r2SCAN + transition-state theory with r2SCAN vibrations predicts that Pd2Al3 in P-3m1, trigonal (stoichiometric compound) (remark: this method missed its lab check on diffusion in compounds; a lower path may exist) has an Ea of the formula-unit net-transport diffusivity (not tracer) at 300 °C, ∥ c of 3.51 eV, a log10 of the mass-transport (not tracer) diffusion coefficient of whole formula units in cm²/s at 100 °C along the c axis of -46.9, a log10 of the mass-transport (not tracer) diffusion coefficient of whole formula units in cm²/s at 300 °C along the c axis of -30.3, a log10 of the mass-transport (not tracer) diffusion coefficient of whole formula units in cm²/s at 400 °C along the c axis of -25.8, a pre-exponential factor of the net-transport (non-tracer) diffusion coefficient of whole formula units along the c axis of 4 cm²/s and a diffusional activation volume, net transport of stoichiometric formula units rather than tracer, c direction of 0.95 atomic volumes. HSE06 on r2SCAN geometries predicts that an In atom (neighbours O at 2.05, 2.09, 2.19 and 2.20 Å; nearest metal Zn at 3.05 Å; 4.39 Å from the defect) at an O vacancy (charge +1; the missing O was bonded to 2 In, 1 Ga and 1 Zn; nearest metals Zn at 2.2 Å, In at 2.2 Å, In at 2.4 Å, Ga at 2.8 Å and Zn at 3.2 Å) in amorphous InGaZnO4 (remark: not checked against measurements; a learned potential made the glass; it may ionize in a larger cell; this method's Ga and In couplings were 30 to 70% too small in two measured radicals; the isotropic part lacks core polarization; this form is never the stable one in HSE06) has an A_iso(¹¹⁵In) of 142 MHz, an A_min(¹¹⁵In) (hyperfine principal value of smallest magnitude) of 138 MHz, an intermediate-magnitude principal value of the ¹¹⁵In hyperfine tensor of 139 MHz and a principal hyperfine parameter Aii of ¹¹⁵In (largest in magnitude) of 149 MHz. r2SCAN meta-GGA predicts that a regular Si-O bond near the boundary between an amorphous SiO2 layer and its amorphous InGaZnO4 underlayer (model 2) (2.1 Å into the amorphous SiO2 from interface 1, total charge 0, reaction: Si-O + NH3 → Si-NH2 + H-O) (remark: one path at one site in one model; may include a change elsewhere in the stack; only H's modes are counted, with one too many at the saddle; not checked against measurements) has a zero-point energy correction to the forward activation energy, with hydrogen of -0.070 eV, a zero-point correction to the forward migration or reaction barrier for ²H of -0.050 eV, a zero-point correction to the reverse barrier with hydrogen of -0.039 eV, a zero-point energy correction to the reverse barrier for deuterium of -0.027 eV, a ZPE(final state) − ZPE(initial state), H isotope of -0.032 eV and a zero-point energy correction to the reaction energy, with deuterium of -0.022 eV. RPBE predicts that epitaxial Zn strained to the in-plane lattice of Al(110) (remark: the same calculation in r2SCAN+rVV10 missed its lab check on wetting) has a film growth energy per atom for ML 1 with unstrained bulk metal as the reference (negative sign = wetting) of -0.18 eV, a film growth energy per atom for monolayer 2, referenced to the relaxed bulk metal of 0.05 eV, a Δγ for the first monolayer, bulk-metal reference of -0.25 J m⁻², an energy released per atom on forming the first monolayer from free gas-phase atoms (positive if exothermic) of 0.93 eV and an energy cost per atom of placing the first monolayer in the second layer, with the substrate's top layer above it of 0.22 eV. DFT-LDA gives perovskite SrTiO3 with 1 Zr for Ti in 4 formula units ((001) film at 0% biaxial strain, space group P1, pseudocubic axes a ≤ b) (remark: not checked against measurements; for one orientation of the dopants; the cell is polar, so this may be a frozen ferroelectric's response; its symmetry isn't settled; omits the quantum motion that keeps real SrTiO3 non-polar; includes local shifts around the defects) an ionic polarization calculated from formal charges of 13.1 μC/cm². HSE06 on r2SCAN geometries gives a Zn atom (bonded to 4 O at 1.88 to 2.09 Å) in amorphous oxide with a metal composition of In:Ga:Zn = 1:3:2 (quenched structure 2, no defects) (remark: such values missed their lab check; a learned potential made the glass; the sign means little, as η is near 1) a nuclear quadrupole coupling constant C_Q of ⁶⁷Zn of 24.2 MHz. r2SCAN ΔSCF on HSE06 geometries gives an O atom (bonded to 2 Si at 1.65 Å with an angle of 150°; 3.8 Å from the defect's centre; 0.2 Å into the Si0.75Ge0.25 from the interface) at interstitial H (charge +1; 3.8 Å into the Si0.75Ge0.25 from the interface) in a stack of SiO2 on Si0.75Ge0.25(001) biaxially strained to the Si lattice constant (remark: atoms' shifts narrowly missed their lab check; one small model of the interface; the alloy is an ordered stand-in; includes this model's interface dipole) an O 1s BE shift (reference: mean peak position inside the amorphous SiO2, defect absent) of -0.80 eV. scalar-relativistic MP2 gives the Cl + Fe system (two neutral atoms in free space) (lowest electronic state found, classical scattering, repulsive part of the potential, vs. center-of-mass energy) (remark: not checked against measurements; less sure, as one determinant describes the pair poorly) a diffusion cross section at 100 eV of 2.93 Å², a diffusion cross section at 300 eV of 1.78 Å², a diffusion cross section at 1000 eV of 0.926 Å² and a diffusion cross section at 3000 eV of 0.435 Å². HSE06 hybrid DFT predicts that interstitial Na in α-quartz SiO2 in P3221 (charge 0, spin 1/2, about C1 symmetry, nucleus: O with 2 Si at 1.60 to 1.61 Å, 3.75 Å from the atom with the most spin) (remark: this charge is never the stable one) has a ¹⁷O HFC principal value Aii (lowest in magnitude) of -10.0 MHz, an intermediate-magnitude principal value of the ¹⁷O hyperfine tensor of -10.1 MHz, an oxygen-17 hyperfine interaction tensor eigenvalue farthest from zero of -13.0 MHz and a core spin-polarisation contribution to A_iso(¹⁷O) of 0.41 MHz. ωB97X-D3(BJ) predicts that the transition state for the gas-phase ligand-exchange reaction Ta(CH3)3Cl2 + SiH2Cl2 → Ta(CH3)2Cl3 + SiH2ClCH3 (singlet pathway) has an imaginary frequency ν‡ (absolute value) of 215 cm-1 and a Hirshfeld fragment charge (first reactant) of 0.05 e. r2SCAN meta-GGA predicts that an unsupported (100) film with a thickness of 1.84 nm, made of Al3Sc in Pm-3m, cubic (9-layer slab, Al-terminated on both sides) (remark: not checked against measurements) has a per-atom excess energy E_exc vs. bulk (0 K, extra atoms vs. Al metal) of 0.153 eV atom⁻¹ and a surface energy per nominal area at 0 K (excess atoms referenced to Al metal) of 1.32 J m⁻². transition-state theory on rev-vdW-DF2//r2SCAN+rVV10 predicts that the reaction Hf(MeCp)2Me(OMe) → Hf(MeCp)2(OMe)* + Me* (Hf(MeCp)2Me(OMe) = methoxo(methyl)bis(methylcyclopentadienyl)hafnium) on Cu2O(100) with 5.6×10¹⁴ cm⁻² bridging OH (copper native oxide model) (1.43 nm² slab cell, gas phase at 10 Pa) (remark: this method missed its lab check on sticking probabilities; the product can fall back, so it assumes a further step that takes 1 s; with estimated vibrations) has a log10 of the net rate per site in s⁻¹ at 150 °C, for this reaction in the absence of competing ones of -8.5, a log10 of the net rate per site in s⁻¹ at 250 °C, for this reaction in the absence of competing ones of -7.7, a log10 of the net rate per site in s⁻¹ at 350 °C, for this reaction in the absence of competing ones of -8.1 and a log10 of the net rate per site in s⁻¹ at 450 °C, for this reaction in the absence of competing ones of -9.3.